Calculated properties

TlNaSe2 (R-3m) by DFT (r2SCAN) → theoretical E_gap 0.4 eV
AlOHF2 (I4_1/amd) by GW (G0W0@r²SCAN) → theoretical E_gap 10.4 eV
strontium fluoroiodide (SrIF) (R-3m) by HSEsol → theoretical E_gap 4.1 eV
Ni3Lu2B6 (Cmmm) by DFT (r2SCAN) → theoretical E_gap 0.0 eV
K3Ca2U3S8 (R-3m) by DFT (r2SCAN) → theoretical E_gap 0.0 eV
SnHgBa2 (Fm-3m) by r²SCAN+rVV10 → theoretical E_gap 0.1 eV
CaNaSb (P6_3/mmc) by hybrid DFT (HSE06) → theoretical E_gap 0.6 eV
LuNaO2 (P6_3/mmc) by hybrid DFT (HSE06) → theoretical E_gap 5.2 eV